compound, system, functional, remark, result
dried amorphous SiO2 surface exposing strained Si sites (free OH density 1.4 nm⁻²), "reaction GeH4 → GeH3* + H* (opening one of the surface's Si-O bonds), lateral cell area: 1.45 nm²", r2SCAN+rVV10, one patch of a glass that a learned potential made; the slab has a lower form, Bader net atomic charge of the reacting O at the saddle point -1.60 e; Bader net atomic charge of the reacting Si at the saddle point 3.27 e; Bader net atomic charge of the reacting Ge at the saddle point 1.56 e; Bader net atomic charge of the reacting H at the saddle point -0.64 e
bare amorphous Al2O3, "reaction MoF6 → MoF5* + F*, 1.11 nm² cell", r2SCAN+rVV10, one patch of a glass that a learned potential made, Bader net atomic charge of the reacting O at the saddle point -1.24 e; Bader net atomic charge of the reacting Al at the saddle point 2.59 e; Bader net atomic charge of the reacting Mo at the saddle point 3.15 e; Bader net atomic charge of the reacting F at the saddle point -0.85 e
amorphous HfO2 with 6.7 OH per nm², "reaction Hf(NMe2)4 → HfC8H24N4(H)* (in which the surface's O-H bond parts, with what it took from the surface in brackets; Hf(NMe2)4 = tetrakis(dimethylamido)hafnium) at a full inhibitor layer of trimethoxy(propyl)silane (bound by Si(nPr)(OMe)3 + H* → SiC5H13O2* + CH4O; 2.5 per nm²), less one molecule per cell,, 1.19 nm² cell", r2SCAN+rVV10, one patch of a glass that a learned potential made, Bader net atomic charge of the reacting O at the saddle point -1.32 e; Bader net atomic charge of the reacting H at the saddle point 0.59 e; Bader net atomic charge of the reacting N at the saddle point -1.23 e